{"formula": "AuTbSrTe3", "sg": "#63", "case": "197Au Mössbauer spectroscopy", "xc": "r2SCAN+rVV10", "quadrupole splitting (Au) [mm/s]": 0.71, "field gradient Vzz (Au) [×10²¹ V/m²]": 6.22, "field gradient's asymmetry (Au)": 0.66}
{"formula": "BaTe2F10", "sg": "#15", "case": "La atom occupying a Ba lattice site, in the growth regime where the defect forms most readily", "xc": "r2SCAN+rVV10 with HSE06 band edges", "formation energy with Fermi level at valence band top (charge +1) [eV]": -2.30, "formation energy with Fermi level at valence band top (charge 0) [eV]": 2.27, "formation energy with Fermi level at valence band top (charge -1) [eV]": 6.55}
{"formula": "Co2S3", "sg": "#163", "xc": "r2SCAN meta-GGA", "Curie Weiss temperature [K]": 82}
{"formula": "ε1-Cu3Ge", "sg": "#59", "case": "neutral Ge vacancy, germanium chemical potential at its upper limit", "xc": "r2SCAN meta-GGA", "remark": "ends as Cu on Ge's site, 4.5 Å from a vacancy of Cu", "change of net moment [μB]": 0.0}
{"formula": "Cs4Pr6OsI13", "sg": "C2/m", "xc": "r2SCAN+rVV10", "volume [Å³/atom]": 44}
{"formula": "BiITe on WSi2N4", "xc": "r2SCAN+rVV10 with HSE06 band edges", "electron barrier from the lower sheet into the upper [eV]": -1.754}
{"formula": "Rb6I5", "sg": "#12", "xc": "r2SCAN+rVV10 shifted to the HSE06 gap", "theoretical onset above band gap [eV]": 0.18, "onset of direct absorption at 10 per μm [eV]": 0.88, "direct absorption at 589 nm [per μm]": 8.4, "efficiency of an ideal solar cell 0.5 μm thick by direct absorption [%]": 10.1}
{"formula": "Ti4ZnC2S", "sg": "P-6m2", "xc": "r2SCAN meta-GGA", "elastic constant (C44) [GPa]": 76.2}
{"formula": "RhHfSc2", "sg": "#123", "xc": "r2SCAN meta-GGA", "field gradient Vzz (Sc) [×10²¹ V/m²]": -0.60, "field gradient's asymmetry (Sc)": 0.00, "quadrupole coupling size (Sc) [MHz]": 3.17, "highest NQR line (Sc) [MHz]": 0.679, "field gradient Vzz (Hf) [×10²¹ V/m²]": 13.3, "field gradient's asymmetry (Hf)": 0.00}
{"formula": "Na3CrN3", "sg": "Cmc21", "xc": "r2SCAN shifted to the HSE06 gap", "direct absorption at 589 nm [per μm]": 23}
{"formula": "IrTlNaF6", "sg": "#163", "xc": "r2SCAN meta-GGA", "mean Bader charge (Na) [e]": 0.91, "mean Bader charge (Tl) [e]": 0.94, "mean Bader charge (Ir) [e]": 2.15, "mean Bader charge (F) [e]": -0.67}
{"formula": "Sn2P2Se6", "sg": "#14", "xc": "r2SCAN + spin-orbit coupling", "remark": "The undoped crystal's own electrons and holes change the coefficient by 10 μV/K or more up to 10¹⁸ per cm³ at 900 K, and the second set's often at heavier doping and lower temperature too. Those values hang on the gap, and on giving electrons and holes the same relaxation time. r2SCAN usually makes a gap too narrow. HSE06 gives these bands a gap of 1.67 eV", "undoped carriers of each sign (600 K) [per cm³]": 3.4e+14}
{"formula": "Sn4AuRb3", "sg": "#59", "case": "197Au Mössbauer spectroscopy", "xc": "r2SCAN meta-GGA", "quadrupole splitting (Au) [mm/s]": -4.32, "field gradient Vzz (Au) [×10²¹ V/m²]": -40.6, "field gradient's asymmetry (Au)": 0.15}
{"formula": "Yb7Au3", "sg": "P63mc", "xc": "r2SCAN meta-GGA", "field gradient Vzz (Au) [×10²¹ V/m²]": 15.1, "field gradient's asymmetry (Au)": 0.32, "quadrupole coupling size (Au) [MHz]": 200, "highest NQR line (Au) [MHz]": 101}
{"formula": "TiMn2CdO6", "sg": "#146", "xc": "r2SCAN + spin-orbit coupling", "magnetic anisotropy constant [MJ/m³]": 0.015, "magnetic anisotropy energy [meV per magnetic atom]": 0.0053}
{"formula": "IrMgSb", "sg": "#62", "xc": "r2SCAN meta-GGA", "quadrupole coupling size (Ir) [MHz]": 349, "highest NQR line (Ir) [MHz]": 181}
{"formula": "orthorhombic MnBiO3", "xc": "r2SCAN+U", "hole mass (along a) [m_e]": 1.5, "hole mass (along c) [m_e]": 2.8, "hole mass (along b) [m_e]": 2.9}
{"formula": "LaHfTaIr2", "sg": "I-4m2", "xc": "r2SCAN meta-GGA", "field gradient Vzz (Hf) [×10²¹ V/m²]": 27.8}
{"formula": "MgMnCo", "sg": "P4mm", "xc": "r2SCAN + spin-orbit coupling", "magnetic anisotropy constant [MJ/m³]": -0.59, "magnetic anisotropy energy [meV per magnetic atom]": -0.081}
{"formula": "Bi4AuPd", "sg": "#140", "xc": "r2SCAN+rVV10", "field gradient Vzz (Au) [×10²¹ V/m²]": -2.76, "field gradient's asymmetry (Au)": 0.00}
{"formula": "FeRb3O3", "sg": "#12", "xc": "r2SCAN meta-GGA", "Curie Weiss temperature [K]": -257}
{"formula": "TiCrB3", "sg": "Cmcm", "xc": "r2SCAN + spin-orbit coupling", "magnetic anisotropy constant [MJ/m³]": 0.21, "magnetic anisotropy energy [meV per magnetic atom]": 0.056}
{"formula": "Ba2HfO4", "sg": "I4/mmm", "case": "interstitial Ba, in the growth that favours it most", "xc": "r2SCAN with HSE06 band edges", "formation energy with Fermi level in mid gap [eV]": 1.91}
{"formula": "Ge(100)/Si3Ge(110) [diamond structure (100)] heterojunction, coincidence cell 2", "xc": "r2SCAN+rVV10 with dielectric-dependent hybrid r2SCAN band edges", "remark": "not checked against measurements", "valence offset (film less substrate) [eV]": 0.53, "conduction offset (film less substrate) [eV]": 0.34}